Calculated properties

According to r²SCAN with HSE06 band edges + a polaron self-interaction correction, Be on Y's site in YAG (Y3Al5O12) (space group Ia-3d) (remark: such peaks were too low in GaN; this method missed its lab check on levels) has an emission maximum assuming radiative electron capture by a center of charge 0 of 2.98 eV. According to r²SCAN+rVV10 with HSE06 band edges, a Ge-for-S substitution (Ge_S) in stibnite antimony trisulfide (on the 4c site with 3 Sb neighbours at a mean 2.75 Å) (remark: such peaks were too low in GaN) has a PL peak position for radiative hole capture by the -2 charge state of 0.67 eV. At the r²SCAN with HSE06 band edges level, a Pd-for-Ga substitution (Pd_Ga) in GaAl7N8 (space group Cm) (an ordered alloy) (remark: such peaks were too low in GaN) shows a PL peak position for radiative hole capture by the -1 charge state of 2.25 eV. At the r²SCAN with HSE06 band edges level, a Cr interstitial defect (Cr_i) in bixbyite dysprosium oxide (remark: a lower state may be missing; an unsure finite-size correction; such peaks were too low in GaN) shows a PL peak position for radiative hole capture by the +2 charge state of 1.55 eV. According to r²SCAN with HSE06 band edges, a B interstitial defect (B_i) in InAl3P4 (space group P-43m) (an ordered alloy) (remark: a lower state may be missing; such peaks were too low in GaN) has a PL peak position for radiative hole capture by the 0 charge state of 1.56 eV.